DFT results

With rev-vdW-DF2, we obtain for F* on Si-terminated IrSi(011) (b < a < c setting, F coverage 1.3 nm⁻², lowest-energy site) a largest displacement of a host atom of 0.19 Å and a strain energy of the host lattice of 0.15 eV.
Calculations on interstitial boron just below the Al/Co-terminated (110) surface of CoAl (B coverage of 1.5 atoms/nm², most favorable site 2.15 to 4.3 Å beneath the surface) with rev-vdW-DF2 (remark: a whole plane shifted sideways, so it may depend on the slab's size) yield a largest displacement of a host atom of 0.79 Å and a strain energy of the host lattice of 2.21 eV.
With rev-vdW-DF2, we obtain for the transition state for F penetration into the Rh(100) surface (F coverage 10.4 nm⁻² (6 per cell), least strongly bound atom between its lowest-energy surface and subsurface (depth ≤ 2.15 Å) sites, others stay on the surface) (remark: the saddle leads to a state with another adatom moved) a largest displacement of a host atom (in the cell, from all its F atoms together) of 1.13 Å and a strain energy of the host lattice (in the cell, from all its F atoms together) of 3.55 eV.
Calculations on the transition state for inward diffusion of Cl at NiAl(110) with mixed Al/Ni termination (1.4 Cl atoms/nm², between the most stable surface site and the most stable site 2.15–4.3 Å below the surface) with rev-vdW-DF2 (remark: the saddle leads to a state with a displaced host atom) yield a largest displacement of a host atom of 1.50 Å and a strain energy of the host lattice of 4.16 eV.
Calculations on the transition state for N diffusion into the stepped Ru(10-15) surface (1.0 N atoms per nm², between the lowest-energy site up to 2.15 Å below the surface and the lowest-energy site 2.15–4.3 Å below it) with rev-vdW-DF2 yield a largest displacement of a host atom of 0.37 Å and a strain energy of the host lattice of 1.78 eV.
With rev-vdW-DF2, we obtain for the O adatom on the stepped Ir(211) surface (1.4 × 10¹⁴ O atoms/cm², lowest-energy position) a largest displacement of a host atom of 0.13 Å and a strain energy of the host lattice of 0.25 eV.
With rev-vdW-DF2, we obtain for Si-terminated CoSi2(111) with S at the transition state for inward diffusion (2.0 S atoms per nm², between the lowest-energy site up to 2.58 Å below the surface and the lowest-energy site 2.58–5.16 Å below it) (remark: the saddle leads to a state with a displaced host atom) a largest displacement of a host atom of 0.98 Å and a strain energy of the host lattice of 3.72 eV.
With rev-vdW-DF2, we obtain for Si-terminated ZrSi2(021) with N at the transition state for inward diffusion (axes c < a < b, the most weakly bound atom of an adsorbed layer of 4.9 N atoms/nm² (3 per cell), with the others left on the surface, between its most stable site up to 2.58 Å deep and that 2.58 to 5.16 Å deep) a largest displacement of a host atom (in the cell, from all its N atoms together) of 0.78 Å and a strain energy of the host lattice (in the cell, from all its N atoms together) of 2.14 eV.
Calculations on subsurface interstitial H under the Si/Ti-terminated TiSi(210) surface (axes b < c < a, the most weakly bound atom of an adsorbed layer of 10.3 H atoms/nm² (10 per cell), with the others left on the surface, most stable site up to 2.15 Å deep) with rev-vdW-DF2 yield a largest displacement of a host atom (in the cell, from all its H atoms together) of 0.27 Å and a strain energy of the host lattice (in the cell, from all its H atoms together) of 0.63 eV.
With rev-vdW-DF2, we obtain for atomic F on the Si-terminated hexagonal MoSi2(10-11) surface (least strongly bound atom of the F adlayer (9.8 nm⁻², 7 per cell), lowest-energy site, other adatoms remaining on the surface) (remark: metastable, as a structure with a displaced host atom lies lower) a largest displacement of a host atom (in the cell, from all its F atoms together) of 1.01 Å and a strain energy of the host lattice (in the cell, from all its F atoms together) of 2.67 eV.